monoclinic HfO₂, N–Sn defect pair (Nᵢ–Sn(Hf)), charge +2, spin 1/2, about C1 symmetry, nucleus: O with 1 N at 1.37 Å and 3 Hf at 2.24 to 2.41 Å, 1.37 Å from the atom with the most spin | HSE06 | principal ¹⁷O hyperfine value (smallest in size): 5.83 MHz | principal ¹⁷O hyperfine value (middle in size): 8.31 MHz | principal ¹⁷O hyperfine value (largest in size): -55.1 MHz | core-polarization part of the isotropic ¹⁷O hyperfine coupling: 14.6 MHz
monoclinic ZrO₂, Sc–Cl defect pair (Sc(Zr)–Cl(O)), charge +1, spin 1/2, on the O site with 3 Zr at a mean 2.09 Å, about C1 symmetry, nucleus: O with 2 Zr at 2.18 to 2.26 Å, 1 Sc at 2.30 Å and 1 Cl at 2.40 Å, with the most spin | HSE06 (remark: this charge is never the stable one) | principal ¹⁷O hyperfine value (smallest in size): 71.5 MHz | principal ¹⁷O hyperfine value (middle in size): 72.1 MHz | principal ¹⁷O hyperfine value (largest in size): -291 MHz | core-polarization part of the isotropic ¹⁷O hyperfine coupling: 104 MHz
alpha-quartz SiO₂ (P3₂21, No. 154), Na–B defect pair (Naᵢ–B(Si)), charge -1, spin 1/2, about C1 symmetry, nucleus: O with 2 Si at 1.60 to 1.66 Å, 1.66 Å from the atom with the most spin | HSE06 (remark: this charge is never the stable one) | principal ¹⁷O hyperfine value (smallest in size): -54.6 MHz | principal ¹⁷O hyperfine value (middle in size): -54.9 MHz | principal ¹⁷O hyperfine value (largest in size): -62.3 MHz | core-polarization part of the isotropic ¹⁷O hyperfine coupling: 0.68 MHz
monoclinic Ga₂O₃, Li–Be defect pair (Li(Ga)–Be(Ga)), charge 0, spin 1/2, on the Ga site with 4 O at a mean 1.84 Å and the Ga site with 4 O at a mean 1.84 Å, about C1 symmetry, nucleus: O with 2 Ga at 1.87 to 1.96 Å and 1 Li at 1.93 Å, with the most spin | HSE06 | principal ¹⁷O hyperfine value (smallest in size): 25.2 MHz | principal ¹⁷O hyperfine value (middle in size): 27.0 MHz | principal ¹⁷O hyperfine value (largest in size): -284 MHz | core-polarization part of the isotropic ¹⁷O hyperfine coupling: 88.3 MHz